Calculated properties

La3RuBi [R3m, No. 160]
functional: r2SCAN
density of electronic states g(E) within roughly 0.4 eV on either side of the Fermi level: 0.822 states/eV per atom
maximum zone-centre phonon frequency ω_max of the modelled cell: 208.4 cm^-1

Ga2AlN2Sb [Cm, No. 8]
functional: N12
density of electronic states g(E) within roughly 0.4 eV on either side of the Fermi level: 0.186 states/eV per atom

Hf3WSe5Te3 [P3m1]
functional: LDA
density of electronic states g(E) within roughly 0.4 eV on either side of the Fermi level: 0.329 states/eV per atom

Cu3AgIn2 [P1]
functional: r2SCAN+rVV10
density of electronic states g(E) within roughly 0.4 eV on either side of the Fermi level: 0.206 states/eV per atom

RbAgMg2Sb2 [P4mm, No. 99]
functional: PBEsol
density of electronic states g(E) within roughly 0.4 eV on either side of the Fermi level: 0.201 states/eV per atom

Nb8Ta3W [C2/m, No. 12]
functional: TM
density of electronic states g(E) within roughly 0.4 eV on either side of the Fermi level: 1.290 states/eV per atom
formation energy referenced to the I4/mmm phases of Nb2W and Nb2Ta: 4.537 meV atom⁻¹

Sc6InBi2S3 [C2/m]
functional: vdW-DF3-opt2
density of electronic states g(E) within roughly 0.4 eV on either side of the Fermi level: 0.637 states/eV per atom

VCrB4 [Pmmm, No. 47]
functional: PBEsol
density of electronic states g(E) within roughly 0.4 eV on either side of the Fermi level: 0.507 states/eV per atom
degree of spin polarisation around EF: 21.26 %
maximum zone-centre phonon frequency ω_max of the modelled cell: 961.3 cm^-1
maximum spin magnetic moment on a single atom: 0.832 μB
formation energy referenced to the P6/mmm phases of VB2 and CrB2: -3.047 meV atom⁻¹

Mg2LaScMn4Al2 [C222, No. 21]
functional: LDA
density of electronic states g(E) within roughly 0.4 eV on either side of the Fermi level: 0.921 states/eV per atom
degree of spin polarisation around EF: 4.54 %
maximum spin magnetic moment on a single atom: 1.445 μB

TiNbAl2 [Pmn21, No. 31]
functional: r2SCAN-L
density of electronic states g(E) within roughly 0.4 eV on either side of the Fermi level: 0.646 states/eV per atom
formation energy referenced to the Pnma phases of TiAl and NbAl: -8.220 meV atom⁻¹

SrLaPd4As4 [Cmmm, No. 65]
functional: TM
density of electronic states g(E) within roughly 0.4 eV on either side of the Fermi level: 0.372 states/eV per atom

Hf2Sb [Fmmm, No. 69]
functional: PBEsol
density of electronic states g(E) within roughly 0.4 eV on either side of the Fermi level: 0.631 states/eV per atom
maximum zone-centre phonon frequency ω_max of the modelled cell: 211.6 cm^-1

PbSi7C2Ge6 [Imm2], +1.6% uniaxial strain along [001]
functional: LDA
density of electronic states g(E) within roughly 0.4 eV on either side of the Fermi level: 0.219 states/eV per atom

ordered Ca4Sn0.5Ge0.5P [I4/mmm, No. 139], under 3 GPa
functional: AM05
density of electronic states g(E) within roughly 0.4 eV on either side of the Fermi level: 0.374 states/eV per atom

Si6CSn3Ge2 [C2, No. 5]
functional: LDA
density of electronic states g(E) within roughly 0.4 eV on either side of the Fermi level: 0.116 states/eV per atom

Ga2BiSbSe8 [Cmmm, No. 65]
functional: TASK
density of electronic states g(E) within roughly 0.4 eV on either side of the Fermi level: 0.608 states/eV per atom